Calculated properties

Task: estimate the PBEsol on r2SCAN geometries result for vacancy-mediated Si diffusion in tantalum carbide (TaC) in Fm-3m, cubic (on C's site, paired with a vacancy of C) (remark: the same calculation in r2SCAN missed its lab check).
Answer: activation energy of diffusion at a fixed vacancy concentration 3.07 eV